{"formula": "otherwise unpassivated GaN(10-10) surface", "case": "reaction NH2* → NH* + H* (decomposition of an adsorbed fragment; the group's H moves to a surface N atom that is three or more bonds from its site, and its N atom bonds to a surface Ga atom that is two bonds from its site) at two bonded surface atoms (Ga-NH2 and N-H), lateral cell area of 1.32 nm²", "xc": "r²SCAN+rVV10", "formed H-N bond length in the final state (FS) [Å]": 1.02, "formed N-Ga bond length in the final state (FS) [Å]": 1.94}
{"formula": "amorphous Si3N4 with 4.3×10¹⁴ cm⁻² NH2 and 4.3×10¹⁴ cm⁻² NH", "case": "reaction BuCCH → C6H9* + H* (by C-H scission, opening one of the surface's Si-N bonds; BuCCH = 1-hexyne), slab cell with a surface area of 1.16 nm²", "xc": "r²SCAN+rVV10", "remark": "its edge-sharing tetrahedra may be unusually reactive; one patch of a glass that a learned potential made; the slab has a lower form", "final-state (FS) bond length of the new H–N bond [Å]": 1.01, "final-state (FS) bond length of the new C–Si bond [Å]": 1.85}
{"formula": "clean TiN(100)", "case": "reaction AcOH → OAc* + H* (by O-H scission, with the H going to the surface's N; AcOH = acetic acid), slab cell with a surface area of 1.16 nm²", "xc": "r²SCAN+rVV10", "final-state (FS) bond length of the new H–N bond [Å]": 1.02}
{"formula": "bare cubic TaN(100), distorted", "case": "reaction H2 → H* + H* (with one H going to the surface's N), 1.54 nm² cell", "xc": "r²SCAN+rVV10", "remark": "a structure isn't fully relaxed; the ideal slab's distortion is peculiar to this cell", "final-state (FS) bond length of the new H–N bond [Å]": 1.03}
{"formula": "amorphous SiO2 with 4.1 OH per nm²", "case": "reaction O-H* + BuCN → O-(BuCN·H)* (BuCN = pentanenitrile), 1.45 nm² cell", "xc": "r²SCAN+rVV10", "remark": "one patch of a glass that a learned potential made; the slab has a lower form", "final-state (FS) bond length of the new H–N bond [Å]": 1.02, "final-state (FS) bond length of the new C–O bond [Å]": 1.40}